{"compound": "Tl4Cu2Fe4O9", "space_group": "P-1", "method": "r2SCAN", "ΔEf [eV per atom]": -1.19}
{"compound": "tetragonal EuLaSi4", "space_group": "I-4m2, no. 119", "method": "r2SCAN", "ΔEf [eV per atom]": -0.64}
{"compound": "hexagonal AuBa3", "space_group": "P63/mcm, no. 193", "method": "PBEsol", "ΔEf [eV per atom]": -0.36}
{"compound": "Lu(OH)2Br", "space_group": "P21/m", "method": "r2SCAN+D4", "ΔEf [eV per atom]": -2.17}
{"compound": "triclinic ordered Rb0.5Li0.5SbO3", "space_group": "P-1, no. 2", "method": "r2SCAN+rVV10", "ΔEf [eV per atom]": -1.84}
{"compound": "monoclinic CuAgK2Cl6", "space_group": "P21/c, no. 14", "method": "r2SCAN+rVV10", "ΔEf [eV per atom]": -1.37}
{"compound": "tetragonal ZnAu2Ni", "space_group": "P4/mmm, no. 123", "method": "r2SCAN", "ΔEf [eV per atom]": -0.12}
{"compound": "triclinic lithium titanium silicate", "space_group": "P1, no. 1", "method": "r2SCAN", "ΔEf [eV per atom]": -2.90}
{"compound": "tetragonal TaNF", "space_group": "P4/nmm, no. 129", "method": "r2SCAN", "ΔEf [eV per atom]": -2.01}
{"compound": "hexagonal V2Ti3P3", "space_group": "P63/mcm, no. 193", "method": "PBE", "ΔEf [eV per atom]": -1.05}
{"compound": "monoclinic LaTlP2Se6", "space_group": "P21, no. 4", "method": "r2SCAN+rVV10", "ΔEf [eV per atom]": -0.82}
{"compound": "trigonal ScCo2KSe4", "space_group": "P-3m1, no. 164", "method": "r2SCAN+rVV10", "ΔEf [eV per atom]": -1.03}
{"compound": "Li2(OH)Cl", "space_group": "Pmma", "method": "r2SCAN+rVV10", "ΔEf [eV per atom]": -1.84}
{"compound": "trigonal Ga2NiCoGe", "space_group": "P3m1, no. 156", "method": "r2SCAN", "ΔEf [eV per atom]": -0.25}
{"compound": "CrF2", "space_group": "P21/c", "method": "r2SCANh", "ΔEf [eV per atom]": -2.87, "measured": "formation enthalpy = -778 kJ/mol, or -2.688 eV/atom (298 K)"}
{"compound": "orthorhombic ReSrO3", "space_group": "Pnma, no. 62", "method": "r2SCAN", "ΔEf [eV per atom]": -2.21}
{"compound": "trigonal ReOCN", "space_group": "P31m, no. 157", "method": "r2SCAN", "ΔEf [eV per atom]": -0.28}
{"compound": "YZnSi", "space_group": "I41md", "method": "r2SCAN", "ΔEf [eV per atom]": -0.71}
{"compound": "rhombohedral PbLa2Br", "space_group": "R-3m, no. 166", "method": "PBE", "ΔEf [eV per atom]": -1.01}
{"compound": "elpasolite AlLiK2F6", "method": "PBE", "ΔEf [eV per atom]": -3.19}
{"compound": "orthorhombic Mn5CrC2", "space_group": "Pmn21, no. 31", "method": "PBE", "ΔEf [eV per atom]": -0.07}
{"compound": "tetragonal UPbBr", "space_group": "P4/nmm, no. 129", "method": "r2SCAN+rVV10", "ΔEf [eV per atom]": -0.64}
{"compound": "tetragonal Pd2CuKO4", "space_group": "P42/mmc, no. 131", "method": "r2SCAN", "ΔEf [eV per atom]": -0.77}
{"compound": "Zr3RhIr2Sn3", "space_group": "P-62c", "method": "r2SCAN", "ΔEf [eV per atom]": -0.85}